First-principles data

RPBE//r²SCAN+rVV10 gives the reaction SiH2* → SiH* + H* (decomposition of an adsorbed fragment; the group's H moves to a surface Si atom that is bonded to its site) bridging neighbouring atoms of two dimers in one row (Si and Si) on otherwise clean silicon(001)-2×1, strained by −1.5% in-plane (2.29 nm² cell) (remark: r2SCAN+rVV10 missed its lab check on barriers; a spin crossing wasn't calculated; a state with two lone dangling bonds may have a lower, spin-polarized form) an activation barrier of 0.81 eV.

r²SCAN-D4/SMD//B3LYP-D4 predicts that the aqueous oxidation of the Si-Si bond of SiF-Si across the dimer of a nine-atom cage cut from Si(100) and capped with H (a cluster model of silicon) by HO2⁻ (3 further explicit waters, etchant at 1 mol/L, multistep oxidation) (remark: this method missed its lab check) has a ΔG$_{RC}$ relative to isolated reactants (T = 25 °C) of 19.3 kJ/mol, a first transition-state free energy with respect to infinitely separated reactants (silicon–oxygen bond formation and hydrogen transfer, 25 °C) of 31.5 kJ/mol, a ΔG(INT1, adduct) at 25 °C relative to separated reactants of -17.5 kJ/mol, a Gibbs free energy ΔG at 25 °C of the second transition state, in which the Si–Si bond breaks, referenced to infinitely separated reactants of -0.2 kJ/mol, a ΔG(IM2) relative to isolated reactants (bond cleaved, new group on central atom, T = 25 °C) of -24.8 kJ/mol and a Gibbs energy of the third transition state relative to the separated reactants (Si-O forms, O-O breaks and 2 H transfers, 25 °C) of -3.7 kJ/mol.

LAK on r²SCAN geometries predicts that an H atom (of a hydroxyl; nearest O at 0.969 and 2.31 Å; its O has Ga at 1.83 Å (which has 4 O)) at interstitial H (charge -1; as a hydroxyl; nearest metals Ga at 2.3 Å, Ga at 2.8 Å, In at 3.3 Å, In at 3.3 Å and In at 3.6 Å) in amorphous InGaZnO4 (cooled at 270 K/ps) (remark: such values missed their lab check, which had only other elements; a learned potential made the glass; metals trap two of the electrons, and in HSE06 such forms are almost never as stable as charge +1) has a ²H QCC (C_Q) of 0.297 MHz and a η (EFG) of 0.05.

GGA-PBEsol predicts that rutile TiO$_{2}$ with 1 La_Ti and 1 Li_i per 8-f.u. cell (lowest arrangement found, stress-free, space group P1, the ideal rutile cell's axes a ≤ b, single domain at 0 K and fixed strain) (remark: the same calculation in r2SCAN+rVV10 missed its lab check; the rutile cell is partly reconstructed; the cell is polar, so this may be a frozen ferroelectric's response; undoped rutile TiO2 comes out much too soft) has an effective dielectric constant along the c axis over a ±1 MV/cm field range of 53.2, a field-induced polarisation along c at 1 MV/cm, stiffer sense of 4.37 μC cm⁻², a W$_{st}$ at 1 MV/cm (along c, stiffer sense) of 2.13 J/cm³, a field-induced polarisation along c at 1 MV/cm, softer sense of 4.88 μC cm⁻² and a stored energy density at 1 MV/cm along c (softer field polarity) of 2.49 J/cm³.